Computed values

TlCuBeSe2(010) surface (No. 67) | DD-RSH-CAM, with the vacuum from r²SCAN+rVV10 | ionization energy (IE) calculated with the DD-RSH-CAM hybrid functional 4.21 eV | depth of the DD-RSH-CAM conduction band minimum below the vacuum level 2.39 eV
Hg4Se3S5O28 (P1), (010) surface | DD-RSH-CAM, with the vacuum from r²SCAN+rVV10 | ionization energy (IE) calculated with the DD-RSH-CAM hybrid functional 11.27 eV | depth of the DD-RSH-CAM conduction band minimum below the vacuum level 4.93 eV
HgCd2F6(0001) surface (No. 164) | DD-RSH-CAM, with the vacuum from r²SCAN+rVV10 | ionization energy (IE) calculated with the DD-RSH-CAM hybrid functional 11.17 eV | depth of the DD-RSH-CAM conduction band minimum below the vacuum level 4.29 eV
chalcopyrite CuAlTe2(110) surface | DD-RSH-CAM, with the vacuum from r²SCAN+rVV10 | ionization energy (IE) calculated with the DD-RSH-CAM hybrid functional 5.68 eV | depth of the DD-RSH-CAM conduction band minimum below the vacuum level 3.09 eV